Calculated properties

With optB88-vdW, we obtain for CdS (P-6m2) (remark: doubtful) an average DOS within approximately ±0.4 eV of the Fermi level of 0.201 states/eV per atom.
Calculations on CsW2N6 (Fd-3m) with PBE yield an average DOS within approximately ±0.4 eV of the Fermi level of 1.015 states/eV per atom.
Calculations on HfNb2TiSi8 (Amm2) with PW91 yield an average DOS within approximately ±0.4 eV of the Fermi level of 0.427 states/eV per atom.
Calculations on CPb3 (Pm) with r²SCAN yield an average DOS within approximately ±0.4 eV of the Fermi level of 0.365 states/eV per atom.
With PBEsol, we obtain for HfNbV2O8 (C2/m) (ferromagnetic) (remark: doubtful) an average DOS within approximately ±0.4 eV of the Fermi level of 0.503 states/eV per atom and a spin polarisation of the electronic states near the Fermi level of 97.54 %.
With TPSS, we obtain for ordered Hf0.25Ti0.75Si (P2_1/m) an average DOS within approximately ±0.4 eV of the Fermi level of 0.378 states/eV per atom.
Calculations on Mo2Re2S5Se3 (Pm) (+4.5% shear strain between [010] and [001]) with optB88-vdW (remark: doubtful: the cells may differ in a second way, such as a distortion that only some of them made, so their differences needn't come from the stated change) yield an average DOS within approximately ±0.4 eV of the Fermi level of 0.465 states/eV per atom.
Calculations on Pd5NiTe6 (P-3m1) (-2.25% strain applied along the [0001] axis) with PBE yield an average DOS within approximately ±0.4 eV of the Fermi level of 0.586 states/eV per atom, an elastic strain energy of 3.542 meV atom⁻¹ and an applied uniaxial stress (σ > 0 for tension) of -2.381 GPa.
Calculations on AuCo9In2 (Cmmm) (under an applied pressure of 6 GPa) with r²SCAN yield an average DOS within approximately ±0.4 eV of the Fermi level of 0.873 states/eV per atom, a spin polarisation of the electronic states near the Fermi level of -67.71 % and a maximum local spin moment of 1.889 μ_B.
With PBEsol, we obtain for FeSb (Cmcm) an average DOS within approximately ±0.4 eV of the Fermi level of 0.836 states/eV per atom and a maximum local spin moment of 1.440 μ_B.
With revTPSS, we obtain for Zr3Al3C5 (P6_3/mmc) an average DOS within approximately ±0.4 eV of the Fermi level of 0.093 states/eV per atom.
With PBE, we obtain for ordered Hf0.25Ti0.75Si2 (Amm2) (-3% (100) biaxial strain, out-of-plane dimension fixed) an average DOS within approximately ±0.4 eV of the Fermi level of 0.262 states/eV per atom, an elastic strain energy of 26.71 meV atom⁻¹ and an avg. in-plane stress (+ = tension) of -10.08 GPa.
With SCAN, we obtain for WMo3C4 (P63/mmc) (-1.2% biaxial strain in the (0001) plane) an average DOS within approximately ±0.4 eV of the Fermi level of 0.307 states/eV per atom.
With r2SCAN+rVV10, we obtain for TaW2MoS8 (Pmm2) an average DOS within approximately ±0.4 eV of the Fermi level of 0.246 states/eV per atom.
With rev-vdW-DF2, we obtain for WTiMo2Te8 (Cm) (+1% biaxial strain in the (100) plane) an average DOS within approximately ±0.4 eV of the Fermi level of 0.427 states/eV per atom, an elastic strain energy of 1.730 meV atom⁻¹ and an avg. in-plane stress (+ = tension) of 1.204 GPa.
Calculations on Al4N3Sb (P3m1) with PBE+D3(BJ) (remark: doubtful: the cells may differ in a second way, such as a distortion that only some of them made, so their differences needn't come from the stated change) yield an average DOS within approximately ±0.4 eV of the Fermi level of 0.111 states/eV per atom.
Calculations on cementite-type Ni3C (+1.2% strain applied along the [001] axis) with r²SCAN yield an average DOS within approximately ±0.4 eV of the Fermi level of 0.647 states/eV per atom, an elastic strain energy of 0.848 meV atom⁻¹ and an applied uniaxial stress (σ > 0 for tension) of 2.603 GPa.
Calculations on TiTa2Nb3N6 (P3m1) (+1.6% (0001) biaxial strain, out-of-plane dimension fixed) with r²SCAN yield an average DOS within approximately ±0.4 eV of the Fermi level of 0.296 states/eV per atom, an elastic strain energy of 13.24 meV atom⁻¹ and an avg. in-plane stress (+ = tension) of 12.08 GPa.
With r²SCAN, we obtain for Hf2CN (Pm) (+2.4% shear deformation between [001] and [100]) an average DOS within approximately ±0.4 eV of the Fermi level of 0.209 states/eV per atom, an elastic strain energy of 4.325 meV atom⁻¹ and a shear stress τ of 4.848 GPa.
With PBEsol, we obtain for TiNb5W2C4 (Pm) (+1.6% strain applied along the [001] axis) an average DOS within approximately ±0.4 eV of the Fermi level of 0.433 states/eV per atom, an elastic strain energy of 3.510 meV atom⁻¹ and an applied uniaxial stress (σ > 0 for tension) of 5.720 GPa.
Calculations on Sc5Si3 (P63/mcm) (on the lattice of Sc5Ge3) with LDA (VWN) yield an average DOS within approximately ±0.4 eV of the Fermi level of 0.751 states/eV per atom.
Calculations on Ti6AlSiC4 (P-6m2) with PW91 yield an average DOS within approximately ±0.4 eV of the Fermi level of 0.305 states/eV per atom.
With PBE, we obtain for Co6Ag (P-3m1) an average DOS within approximately ±0.4 eV of the Fermi level of 0.879 states/eV per atom, a spin polarisation of the electronic states near the Fermi level of -54.15 % and a maximum local spin moment of 1.734 μ_B.
Calculations on Zr5SnN6 (C2/m) with LDA yield an average DOS within approximately ±0.4 eV of the Fermi level of 0.327 states/eV per atom.